Calculated properties

crystal & case & theory & remark & result \\
\hline
SiH2I2* → SiHI2* + H* on the Ni-terminated (100) surface of δ-Ni2Si (b < a < c setting) with 2.9 CH2CHCH2/nm² preadsorbed & slab cell with a surface area of 1.05 nm² & RPBE//rev-vdW-DF2 & not checked against measurements; the layer rearranges into a higher form than its reference, and a lower one may exist; it may split as it lands & reaction energy for separately adsorbed reactants and products 0.14 eV \\
amorphous gallium-zinc oxide (1:2 Ga:Zn) & O atom (bonded to 1 Ga and 2 Zn at 1.81 to 1.98 Å) (the higher in coupling of 2 such), no defects, quench #4 & r2SCAN with semicore states & such values missed their lab check; a learned potential made the glass & C_Q(¹⁷O) 5.18 MHz \\
gaseous PtI2 & name: platinum diiodide & binary-encounter-Bethe (BEB) theory on G0W0 levels//ωB97X-D3(BJ) & not checked against measurements & Maxwell-averaged electron ionisation rate coefficient ⟨σv⟩ at T_e = 2 eV 8.8e-16 m³/s; Maxwell-averaged electron ionisation rate coefficient ⟨σv⟩ at T_e = 3 eV 6.4e-15 m³/s; Maxwell-averaged electron ionisation rate coefficient ⟨σv⟩ at T_e = 5 eV 3.6e-14 m³/s; Maxwell-averaged electron ionisation rate coefficient ⟨σv⟩ at T_e = 10 eV 1.6e-13 m³/s \\
perovskite BaTiO3 with 1 substitutional Ca_Ti and 1 V_O in 8 formula units & cell relaxed to zero stress, most favorable configuration found, in space group Pm, pseudocubic coordinate system with a ≤ b ≤ c & DFT (LDA) & the same calculation in r2SCAN+rVV10 missed its lab check; functionals give different space groups; the cell is polar, so this may be a frozen ferroelectric's response & wavenumber of the soft transverse optical phonon polarised along a 68 cm-1; relative contribution of the soft mode to the lattice dielectric constant along a 0.29; soft-mode fraction of the ionic dielectric constant along c 0.21 \\
La segregant at the N-terminated Cu(111)/TiN(111) coincidence interface & Γ = 1/0.66 atoms/nm², 4:3 interface supercell, twisted by 30°, TiN lattice strained -2.4% and -2.4% & RPBE & the same calculation in r2SCAN missed its lab check; an idealized interface, with no sites tried inside the TiN; may depend strongly on the coverage; the two sides sheared, so it depends on the coverage & change in ideal work of separation per segregant atom, Rice-Wang thermodynamic model, segregant on the TiN fracture surface (negative if embrittling) -3.86 eV \\
amorphous indium-gallium oxide (2:1 In:Ga) & Ga atom (bonded to 4 O at 1.84 to 1.87 Å), no defects, quench #8 & LAK on r2SCAN geometries & such values missed their lab check; a learned potential made the glass & ⁷¹Ga quadrupolar coupling constant C_Q -2.7 MHz \\
hydroxylated h-La2O3(0001) (10.0 OH nm⁻²) & band of the bend of OH bonded to three La (mixed with the bend of OH bonded to Hf and La; the 2nd highest in wavenumber of 4 such; one mode per cell) at the reacting site after the step O-H* + O-HfCl3* → (O)2HfCl2* + HCl (earlier: HfCl4 binds at O-H and loses Cl as HCl), 1.2 nm² per periodic cell & rev-vdW-DF2 & such values missed their lab check in r2SCAN+rVV10; one of several forms of this termination; the product may have lower forms & harmonic frequency 755 cm-1 \\
the reaction MoP(PF3)3* → Mo(PF3)3* + P* on Mo/N-terminated β-Mo2N(001) & - & r2SCAN+rVV10//rev-vdW-DF2 & this method puts whole depositions too far uphill & reaction energy for separately adsorbed reactants and products 0.11 eV \\
O-for-C substitution in the near-interface region of SiO2 on polar-oriented 4H-SiC & 6.2 Å into the 4H-SiC from interface 2, the C face, (000-1), of 4H-SiC against SiO2, at a site bonded to 4 Si, Fermi level at the VBM of 4H-SiC, against O2 molecules and graphite & DFT (r2SCAN) & one site in one model; not checked against measurements & E^f (q = +2) -3.45 eV; E^f (q = +1) -1.77 eV; E^f (q = 0) 0.28 eV \\
amorphous oxide with a metal composition of In:Ga:Zn = 2:1:3 & O atom (of a hydroxyl; neighbours Zn at 2.05 Å (which has 4 O), Zn at 2.13 Å (4 O), In at 2.29 Å (6 O); H at 0.967 Å; 0.97 Å from the defect) at interstitial H (charge -1; as a hydroxyl; nearest metals Zn at 2.5 Å, Zn at 2.6 Å, In at 2.8 Å, Ga at 3.0 Å and In at 3.2 Å) & LAK on r2SCAN geometries & such values missed their lab check; a learned potential made the glass; it may ionize in a larger cell; metals trap two of the electrons, and in HSE06 such forms are almost never as stable as charge +1; includes a lasting rearrangement of the glass & C_Q(¹⁷O) -6.96 MHz; EFG asymmetry parameter η 0.23 \\
bare Cu2O(111) & C atom (in CH3O3S; bonded to 3 H and S) of reacted MeSO3H (split into CH3O3S (on Cu) and H (on O)), coverage 0.81 per nm² & r2SCAN on r2SCAN+rVV10 geometries & another termination may be more stable; the surface is metastable, as it has a lower form; includes a rearrangement of the slab; other products may be lower & net Bader charge of the carbon atom in the ground state -0.15 e \\
amorphous oxide with a metal composition of In:Ga:Zn = 1:3:6 & Zn atom (with a share of the trapped electrons; neighbours O at 1.90, 2.05 and 2.19 Å; nearest metal Zn at 2.41 Å; 4.21 Å from the defect) at interstitial H (charge -1; as a hydroxyl; nearest metals Zn at 2.6 Å, Zn at 2.6 Å, Zn at 2.6 Å, Ga at 2.6 Å and Zn at 2.8 Å) & HSE06 ΔSCF on r2SCAN geometries & not checked against measurements; a learned potential made the glass; it may ionize in a larger cell; metals trap two of the electrons, and in HSE06 such forms are almost never as stable as charge +1; includes a lasting rearrangement of the glass; without the cell's charged background, about 0.2 eV higher per unit of positive charge & Zn 2p binding energy relative to the average for zinc in the defect-free film -0.38 eV \\